Compound & Space group & Functional & Density of states within about 0.4 eV of the Fermi energy [states/eV per atom] \\
\hline
theta-TaN & P$\bar{6}$m2, No. 187 & HISS & 0.018 \\
Zr-Pd-Cu compound Zr$_2$Pd$_9$Cu & P4/mmm, No. 123 & PBEsol & 0.655 \\